Simulation summary

| Compound | Symmetry | Case | Functional | Remark | Result |
|---|---|---|---|---|---|
| amorphous Al<sub>2</sub>O<sub>3</sub> with 7.2 OH groups/nm² | - | C atom (bonded to H and 2 O) of intact adsorbed HCOOH, coverage 0.90 per nm² | PBEsol ΔSCF on r2SCAN+rVV10 geometries | not checked against measurements; one small patch, and a learned potential made the glass; the surface is metastable, as it has a lower form; at best metastable, as a reacted form is lower; less sure, as electrons probably drifted into a level that the hole pulls down | core-level C 1s binding-energy shift (relative to C bonded to H and 2 O in gaseous HCOOH) -0.82 eV |
| gas-phase dissociative electron attachment e⁻ + AlHPh → AlPh⁻ + H | - | - | CCSD(T)//ωB97X-D3(BJ) | not checked against measurements | thermochemical threshold energy at 0 K 1.66 eV |
| B1-phase Al<sub>0.83</sub>Sc<sub>0.17</sub>N with Y occupying 2.08% of cation sites | - | stress-free, one quasi-random Al39Sc8YN48 cell | r2SCAN+rVV10 | this method missed its lab check | energy relative to the wurtzite phase 223.1 meV per formula unit |
| amorphous HfO<sub>2</sub> with 6.7 OH/nm² | - | reaction O-H* + MoCl5 → O-MoCl4* + HCl at a full inhibitor layer of aniline (bound by aniline + OH* → C6H6N* + H2O; 4.2 per nm²), less one molecule per cell,, 1.19 nm² cell, gas at 10 Pa | transition-state theory on HSE06-D3(BJ)//r2SCAN+rVV10 | not checked against measurements; one patch of a glass that a learned potential made; other bonds change too; with estimated vibrations | log10 of the net rate per site in s⁻¹, ignoring competing reactions (250 °C) 4.1; log10 of the net rate per site in s⁻¹, ignoring competing reactions (400 °C) 4.1; log10 of the net rate per site in s⁻¹, ignoring competing reactions (550 °C) 4.0 |
| monoclinic (P21/c) HfO2 with Si on 12.5% of the cation sites, with the dopants clustered on neighbouring sites | - | stress-free, Hf28Si4O64 cell | r2SCAN+rVV10 | not checked against measurements; the monoclinic phase is strongly distorted | shortest edge of the pseudocubic cell 5.005 Å; middle edge of the pseudocubic cell 5.053 Å; longest edge of the pseudocubic cell 5.319 Å |
| AlN (wurtzite), Zn content 16.7% and Ti content 16.7% of cation sites | - | stress-free, one quasi-random Al32Zn8Ti8N48 cell | HSE06 | not checked against measurements | lattice constant a 3.167 Å; lattice constant c 5.028 Å |
| peroxy linkage formed by self-trapped holes (charge state +2) in an amorphous oxide of In and Zn in the atomic ratio 2:1 | - | charge +2, as a peroxide ion, with O bonded to Zn at 2.03 Å, Zn at 2.22 Å, In at 2.22 Å, and O bonded to Zn at 1.98 Å, In at 2.34 Å, Zn at 2.45 Å | r²SCAN | a learned potential made the glass; the holes would rather be in the valence band | O-O bond length 1.505 Å; highest harmonic wavenumber of the defect's atoms, with the host held 815 cm-1; mean Bader charge of that O -0.71 e |
| methylated a-SiO<sub>2</sub> slab modeling SiOCH, bearing 2.8 Si-CH<sub>3</sub> groups and 1.4 OH groups per nm² | - | reaction BuPO3H2 → O2P(OH)Bu* + H* (by O-H scission, opening one of the surface's Si-O bonds; BuPO3H2 = butylphosphonic acid), 1.45 nm² cell | ωB97M-V//r2SCAN+rVV10 | r2SCAN+rVV10 missed its lab check on barriers; a lower path may exist; one patch of a glass that a learned potential made; the slab may have a lower form | activation barrier (from the adsorbed state) 1.61 eV; transition-state energy (relative to the separated reactants) 0.32 eV |
| reaction Ta(N(CH3)2)3N* → Ta(N(CH3)2)2N* + N(CH3)2* on N-terminated ε-TaN(10-11) | - | - | rev-vdW-DF2 | this method missed its lab check | activation barrier from the adsorbed reactant 0.27 eV |
| O-vacancy defect in a-In-Ga-Zn-O of metal composition In:Ga:Zn = 1:1:2 (atomic) | - | - | HSE06 + transition-state theory with r2SCAN prefactors | a learned potential made the glass; not checked against measurements | standard deviation over samples of the activation energy of the defect's diffusivity (charge +2, 100 to 400 °C) 0.22 eV |
| Rh(111) (clean surface) | - | reaction BuSH → C4H9S* + H* (by C-H scission; BuSH = butanethiol), 0.99 nm² cell, gas at 10 Pa | transition-state theory on r2SCAN+rVV10 | this method missed its lab check on sticking probabilities; a lower path may exist; assumes that the H is carried off; r2SCAN+rVV10's magnetism here may be an artefact; with estimated vibrations | log10 of the net rate per site in s⁻¹, ignoring competing reactions (150 °C) 4.4; log10 of the net rate per site in s⁻¹, ignoring competing reactions (250 °C) 4.4; log10 of the net rate per site in s⁻¹, ignoring competing reactions (350 °C) 4.3; log10 of the net rate per site in s⁻¹, ignoring competing reactions (450 °C) 4.3 |
| Ce-doped monoclinic Hf<sub>0.5</sub>Zr<sub>0.5</sub>O<sub>2</sub> (P21/c) with 6.25% of cation sites substituted | - | clamped to the polar phase's (111) plane at 0% biaxial strain, in its own lowest orientation, one quasi-random Hf15Zr15Ce2O64 cell | r2SCAN+rVV10 | the monoclinic phase is strongly distorted | effective coordination number of Ce 6.4; mean bond length of Ce 2.263 Å; effective coordination number of Hf 6.2; mean bond length of Hf 2.114 Å; effective coordination number of Zr 6.2; mean bond length of Zr 2.133 Å |
| gas-phase dissociative ionization e⁻ + GaMe3(CO) → GaMe2(CO)⁺ + CH3 + 2 e⁻ | - | - | B2GP-PLYP-D3(BJ)//ωB97X-D3(BJ) | not checked against measurements | thermochemical threshold energy at 0 K 8.79 eV |
| surface reaction MoO(OH)(ads) + H(ads) → MoO(ads) + H<sub>2</sub>O(ads) on Mo(110) | - | - | rev-vdW-DF2 | this method missed its lab check; the saddle is only one stage's, and another may be higher; DFT didn't follow the whole path | activation barrier from the separately adsorbed reactants 1.88 eV |
| amorphous Si<sub>2</sub>N<sub>2</sub>O terminated with 1.7 NH<sub>2</sub>, 3.4 OH and 3.4 NH groups per nm² | - | etch step (*NH)2(*O)SiF + HF(g) + NH3(g) → (*NH)(*O)SiF2 + *NH2 + NH3(g) (HF breaking the Si-N back bond, with NH3 as the proton's relay), at the Si that starts bonded to F at 1.59, O at 1.64, N at 1.69 and N at 1.71 Å, whose 1.71 Å bond breaks, 1.18 nm² cell | rev-vdW-DF2//r2SCAN+rVV10 | not checked against measurements; its edge-sharing tetrahedra may be unusually reactive; one patch of a glass that a learned potential made; one site of one small amorphous model; the surface is metastable, as it has a lower form | reaction energy (from the separated reactants to the separated products) -1.15 eV; reaction energy (from the separated reactants to the adsorbed products, before desorption) -1.53 eV; desorption energy of the gaseous product 0.38 eV |
| amorphous Si<sub>3</sub>N<sub>4</sub> with surface densities of 4.3 NH<sub>2</sub> and 4.3 NH per nm² | - | reaction N-H* + MoCl5 → N-MoCl4* + HCl, 1.16 nm² cell | r2SCAN+rVV10 | its edge-sharing tetrahedra may be unusually reactive; one patch of a glass that a learned potential made; the slab has a lower form | length of the new Mo-N bond in the product 1.90 Å |
| interstitial N at the coincidence interface of C54 TiSi2(001) with Si-terminated 3C-SiC(111) | - | most stable interstitial site, one solute atom per 0.59 nm², matched at 3:7 surface cells, rotated by 10.7°, SiC strained by 1.6% and 1%, with a the shortest axis and c the longest | r²SCAN | not checked against measurements; an idealized interface, with no sites tried inside the SiC | segregation energy from an interstitial site in bulk TiSi2 (negative if bound) -2.58 eV |
| SrTiO<sub>3</sub> with an amorphous structure | - | reaction Ti-O + H2O → Ti-OH + H-O of one molecule with one Ti-O bond, at one 1.78 Å bond picked as typical, with the attacked Ti bonded to 4 O, and the leaving O to 1 Ti and 3 Sr at angles of 99°, 108° and 133° to the bond | transition-state theory on r2SCAN+rVV10 | not checked against measurements; a learned potential made the glass; other bonds change too; the search is unsure in glasses with a metal; the attacked bond doesn't fully break; no tunnelling or back reaction | log10 of the rate per bond in s⁻¹ (in equilibrium with the gas at 1 bar, 400 °C) 0.6; log10 of the rate per bond in s⁻¹ (in equilibrium with the gas at 1 bar, 900 °C) 2.4 |
| an isolated pair of neutral V and I atoms | - | lowest electronic state found, positive if the I end is positive | scalar-relativistic r2SCAN | - | dipole moment (2.2 Å apart) -2.90 D |
| Zr3Te | I-4 | r2SCAN structure | PBEsol + Boltzmann transport with a constant relaxation time | the same calculation in r2SCAN missed its lab check on Hall coefficients for a constant mean free path | ordinary weak-field Hall coefficient at 295 K (negative if electron-like) (field along a) -7.25 ×10⁻¹⁰ m³/C; ordinary weak-field Hall coefficient at 295 K (negative if electron-like) (field along c) 8.73 ×10⁻¹⁰ m³/C; ordinary weak-field Hall coefficient at 295 K (negative if electron-like) (averaged over directions) -1.93 ×10⁻¹⁰ m³/C |
| dissociative electron attachment to gas-phase CF<sub>3</sub>COOH yielding CF<sub>3</sub>CO<sub>2</sub>⁻ + H | - | parent molecule: trifluoroacetic acid | r2SCAN-D4//ωB97X-D3(BJ) | not checked against measurements | thermochemical threshold energy at 0 K 0.33 eV |
| pristine am-InGaZnO<sub>4</sub> surface | - | surface Ga atom (bonded to 4 O; 1.2 Å below the surface's top heavy atom; one of 4 alike) | PBEsol ΔSCF on r2SCAN+rVV10 geometries | its lab check passed, but had no case like this; one small patch, and a learned potential made the glass; its calibration, in a metal, may not carry over | core-level Ga 2p3/2 binding energy (from the vacuum level, calibrated to one measured line) 1122.99 eV |
| hafnium silicate | #141 | O monovacancy (VO), charge -3, spin 1/2, about Cs symmetry, nucleus: Hf with 8 O at 2.09 to 2.38 Å, 5.79 Å from the atom with the most spin | DD-PBE0 on HSE06 geometries | hardly checked against measurements for such a metal; the state is in doubt; the orbital term is left out, and may be large; the isotropic part lacks core polarization | isotropic ¹⁷⁷Hf hyperfine coupling a -5.28 MHz; axial ¹⁷⁷Hf hyperfine coupling b (A∥ = a + 2b) -0.30 MHz |
| the aqueous reaction HF + Zr(OH)3(NH2) → NH3 + ZrF(OH)3 | - | undissociated molecules at 1 mol/L in pure water, no explicit solvent | ωB97M-V/C-PCM//B3LYP-D4 | checked against only a few measurements | Gibbs energy of reaction at 25 °C -130.4 kJ/mol |